In6NP5 (Pmm2, no. 25), neutral vacant P site (site 3 of 3), vs. pure elements, 24 atoms/cell by PBEsol => formation energy 2.12 eV
TiNb2Si6 (C222, no. 21), In incorporated on the Si sublattice (next to 4 Nb, 9 Si and 1 Ti), 1 out of 24 by MACE-MPA-0 (machine-learned potential) => substitution energy 1.88 eV
HfWTi3C5 (R3m, no. 160), neutral Ti-on-W antisite defect, vs. pure elements, 40 atoms/cell by PET-OMAD-S (machine-learned potential) => formation energy -2.08 eV
RhCo2(100) (P4/nmm, no. 129), film thickness 6.5 Å by HSE06 => density of electronic states g(E) within roughly 0.2 eV on either side of the Fermi level 0.359 states/eV per atom, spin polarisation in the vicinity of the Fermi level -28.12 %, maximum local spin moment 2.214 Bohr magnetons
ZrSc2Pt3Zn3 (Amm2, no. 38) by HSE06 => formation energy -0.98 eV atom⁻¹
BaNiO2, slab cut parallel to the (100) plane, about 14 Å thick, with selenium in place of the outermost oxygen by r2SCAN => work function 3.96 eV
V3B3C (Cmcm, no. 63) by PBEsol => calculated E_gap 0.00 eV
OsOCl2 (Immm, no. 71), free-standing 2D crystal, 1 monolayer by r²SCAN+D3(BJ) => energy of cleavage 0.28 J/m2
MgPb2S2Se(11-20) (P-3m1, no. 164), film thickness 8.1 Å by HSE06 => surface energy per unit area 0.21 J/m2
Co2Ni2Cu3 (R-3m, no. 166) by PBEsol => formation energy 0.04 eV atom⁻¹
ordered BeHg0.5Zn1.5Te3 (Cm, no. 8), Cl incorporated on the Te sublattice (site 6 of 6), 1 out of 18 by r2SCAN => unit-cell edge length a 16.12 Å, unit-cell parameter b 4.223 Å, c-axis length 10.12 Å, average distance from the dopant site to its 4 nearest neighbors 2.761 Å, ΔV_atom/V_atom 0.432 %
Pd2Se3 (R-3c, no. 167) by r2SCAN => unit-cell edge length a 6.479 Å, c-axis length 16.86 Å, mass per unit volume 7.311 g/cm^3, average nearest-neighbor distance 2.541 Å, minimum nearest-neighbour distance 2.541 Å
Hf3S4Te2 (C2/m, no. 12), free-standing 2D crystal, 2L by SG4 => work function 4.88 eV
Mg3CuAl3Ge2 (P-62m), (10-10) surface, 5.8 Å film by r2SCAN => surface energy per unit area 1.00 J/m2
NbCo3Ni3Al (Amm2, no. 38), Ga incorporated on the Al sublattice, 1 out of 4 by PBEsol => substitution energy 0.58 eV
Sr3SbBr3 (Pm-3m, no. 221) by B1WC => calculated largest gap near EF 2.356 eV, calculated occupied-unoccupied gap 2.356 eV
2H-Au(11-20), film thickness 8.6 Å by PBEsol+D3(BJ) (remark: doubtful) => density of electronic states g(E) within roughly 0.2 eV on either side of the Fermi level 0.229 states/eV per atom
ordered Mg0.25Zn0.75S0.75Te0.25 (Pm, no. 6), Li incorporated on the Zn sublattice (site 3 of 3), 8.33% Li-doped by HSE06 (remark: doubtful) => total spin moment per cell 0.000 Bohr magnetons, maximum local spin moment 0.000 Bohr magnetons
TaNb2Si6 (C222, no. 21) by HSE06 => average volume per atom 14.4 A^3/atom
Ni3In(100) (I4/mmm, no. 139), film thickness 3.8 Å by vdW-DF-C09 (remark: doubtful: it includes the strain energy of another functional's geometry) => surface energy per unit area 2.06 J/m2
BaHfAu2Ga2(11-20) (P-6m2, no. 187), film thickness 6.7 Å by HSE06 => density of electronic states g(E) within roughly 0.2 eV on either side of the Fermi level 0.369 states/eV per atom
K2Pd3Te4(001) (Fmmm, no. 69), film thickness 13.5 Å by HSE06 => surface energy per unit area 0.06 J/m2
Tl2Te3(010) (C2/c, no. 15), film thickness 9.7 Å by HSE06 => ionisation energy 4.93 eV
HgZn2SeTe2 (P3m1), As substituting for Se (next to 4 Zn), 1 in 6 by PET-OMat-S+D3(BJ) (machine-learned potential) => substitution energy 1.43 eV